Calculated properties

- a single Cr adatom on Mg(0001): r2SCAN+rVV10 nearest-neighbor Mg distance at the lowest-energy site 2.81 Å, vertical distance above the outermost atom of the clean surface, at the minimum-energy site 2.00 Å, magnitude of the Hirshfeld atomic spin population N↑ − N↓ of the adatom at the minimum-energy site 4.88 μ_B